DFT results

At the HSE03 level, a neutral Ca vacancy in CaMoSiO5 [C2/c] (32-atom cell) (remark: doubtful) shows a total magnetic moment per cell of 6 μB.

At the r2SCAN+rVV10 level, a neutral oxygen interstitial in cubic FeScBa2O6 [Fm-3m] (simulation box of 40 atoms) (remark: not the ground state) shows a total magnetic moment per cell of 12 μB and a largest local magnetic moment (spin contribution) of 2.408 μB.

According to r2SCAN+D3(BJ)-ATM, a substitutional tungsten impurity at the calcium site in cubic CaF2 [Fm-3m] (1 in every 8 substituted) has a total magnetic moment per cell of 4 μB and a largest local magnetic moment (spin contribution) of 2.349 μB.

At the AM05 level, a substitutional rhenium impurity at the aluminum site (site 3 of 3) in orthorhombic Al4CO4 [Cmc21] (1 in every 16 substituted) shows a total magnetic moment per cell of 2 μB and a largest local magnetic moment (spin contribution) of 1.426 μB.

According to DFT-PBEsol, a substitutional germanium impurity at the antimony site in rhombohedral Ag3K3Sb2 [R-3m] (1 in every 8 substituted) has a total magnetic moment per cell of 1 μB and a largest local magnetic moment (spin contribution) of 0.209 μB.

According to r2SCAN+rVV10, a substitutional copper impurity at the lead site in rhombohedral TiPbLa2O6 [R3] (1 in every 4 substituted) has a total magnetic moment per cell of 1 μB and a largest local magnetic moment (spin contribution) of 0.408 μB.

At the DFT (LDA) level, Ti substituting for Bi (3-fold site) in pilsenite (Bi4Te3) [R-3m] (1 in 16) (remark: doubtful: the moment doesn't fit the electron count, so bands are partly filled on this k-mesh) shows a total magnetic moment per cell of 0.792 μB and a largest local magnetic moment (spin contribution) of 0.671 μB.

At the DFT-r2SCAN level, a substitutional selenium impurity at the gallium site in hexagonal GaYO3 [P63cm] (1 in every 6 substituted) shows a total magnetic moment per cell of 1 μB.

According to HSE06+D3(BJ), Bi substituting for Se (next to 1 Pt and 2 Sn) in VSn2PtSe8 [P2/m] (1 in 16) has a total magnetic moment per cell of 3.467 μB and a largest local magnetic moment (spin contribution) of 1.923 μB.

According to DFT (LDA), a substitutional antimony impurity at the tellurium site in rhombohedral PdLi2TeO6 [R3] (1 in every 4 substituted) (remark: doubtful: the moment doesn't fit the electron count, so bands are partly filled on this k-mesh) has a total magnetic moment per cell of 0.832 μB and a largest local magnetic moment (spin contribution) of 0.070 μB.

According to r2SCAN+D3(BJ)-ATM, Zr substituting for Hg in HgTe [F-43m] (1 in 16) (remark: doubtful: the moment doesn't fit the electron count, so bands are partly filled on this k-mesh) has a total magnetic moment per cell of 1.75 μB and a largest local magnetic moment (spin contribution) of 0.929 μB.

According to DFT-r2SCAN, a substitutional tin impurity at the arsenic site in rhombohedral NiNaAsO4 [R-3] (1 in every 6 substituted) has a total magnetic moment per cell of 11 μB and a largest local magnetic moment (spin contribution) of 1.671 μB.

At the DFT-PBEsol level, a neutral tellurium vacancy (site 4 of 4) in tetragonal Pb8Se3Te5 [P-4m2] (simulation box of 32 atoms) (remark: doubtful) shows a total magnetic moment per cell of 0.265 μB and a largest local magnetic moment (spin contribution) of 0.030 μB.

According to rVV10, a neutral molybdenum vacancy in trigonal MoW2S5Te [P3m1] (simulation box of 36 atoms) (remark: doubtful: the moment doesn't fit the electron count, so bands are partly filled on this k-mesh) has a total magnetic moment per cell of 2.5 μB and a largest local magnetic moment (spin contribution) of 0.228 μB.

According to DFT-HSE06, a substitutional vanadium impurity at the scandium site in NiAs-type ScTe (1 in every 24 substituted) has a total magnetic moment per cell of 2.218 μB and a largest local magnetic moment (spin contribution) of 2.707 μB.

At the SCAN+rVV10 level, a neutral manganese vacancy in monoclinic MnNaO4 [P21/c] (simulation box of 24 atoms) (remark: doubtful: the moment doesn't fit the electron count, so bands are partly filled on this k-mesh) shows a total magnetic moment per cell of 4.578 μB and a largest local magnetic moment (spin contribution) of 0.797 μB.